At the HSE06 level, a sheet of Bi2Te2S (+3.6% uniaxial strain along a shortest lattice vector, other dimensions held) shows a calculated smallest direct gap of 1.513 eV.
According to LDA, ScGaAlN3 (P3m1) has a single-crystal elastic constant C13 of 104.2 GPa, a single-crystal elastic constant C33 of 530.2 GPa, a single-crystal elastic constant C44 of 127.8 GPa, a νH of 0.243, a longitudinal acoustic velocity (polycrystalline average) of 9.142 km/s and an aggregate shear-wave velocity VS of 5.324 km/s.
According to TPSS, TiVGa5 (Pmc2_1) (+2% biaxial strain in the (010) plane) has an electronic density of states near the Fermi level (within about 0.4 eV) of 0.504 states/eV per atom.
At the PBEsol level, GaAlP2 (Pmn2_1) shows a Voigt–Reuss–Hill shear modulus of 47.86 GPa, a Young's modulus (Voigt–Reuss–Hill average) of 121.0 GPa, a νH of 0.264, a Vickers hardness (empirical model) of 7.227 GPa and a longitudinal acoustic velocity (polycrystalline average) of 6.785 km/s.
At the WC level, Fe2Co4InAl (R-3m) (remark: doubtful: it includes the strain energy of another functional's geometry) shows a ΔHf of -0.12 eV per atom.
According to PBE, CdAlGaS4 (P2) (+1% uniaxial strain along [100]) has a first-shell Cd bond distance (max.) of 2.573 Å and a ⟨ε⊥⟩ of -0.311 %.
According to MACE-MPA-0 (machine-learned potential), CdHgSSe (P3m1) (-1% biaxial strain in the (0001) plane) (remark: without LO-TO splitting) has a highest-frequency Γ mode without LO–TO splitting of 227 cm^-1.
At the HSE06 level, PbSn2C3 (P3m1) (remark: doubtful: the pseudopotential, basis or grid may have caused an error) shows a calculated smallest direct gap of 1.707 eV.
At the HSE06 level, MgCdZnO3 (P3m1) (+0.5% biaxial strain in the (0001) plane) shows a calculated energy band gap of 1.31 eV.
According to PBE0@PBE, PbIn2O4 (Cc) has a calculated smallest direct gap of 4.420 eV.
According to PET-OMat-S (machine-learned potential), Mg4SnSe4Te (R3m) has a softest optical mode frequency at q = 0 (negative if unstable) of 47.52 cm^-1.
At the PBE level, LaPdIn (P-62m) shows a volume of 24.6 Å³ per atom.
At the PET-MAD-S 1.6 (machine-learned potential) level, β1-NiZn (+3% biaxial strain in the (001) plane, other dimensions held) shows a softest optical mode frequency at q = 0 (negative if unstable) of 206.1 cm^-1.
At the PBE level, HfZr2O6 (Immm) shows a calculated smallest direct gap of 3.575 eV.
At the MACE-MPA-0 (machine-learned potential) level, Sr2NbInO6 (Fm-3m) shows a ΔHf of -2.69 eV per atom.
According to r2SCAN, fluorite-type purple plague has an electronic density of states near the Fermi level (within about 0.2 eV) of 0.290 states/eV per atom, a mean magnitude of the group velocity on the Fermi surface of 11.28 10⁵ m/s, a Voigt–Reuss–Hill shear modulus of 45.60 GPa, a Young's modulus (Voigt–Reuss–Hill average) of 121.3 GPa, a single-crystal elastic constant C11 of 161.8 GPa and a single-crystal elastic constant C12 of 97.90 GPa.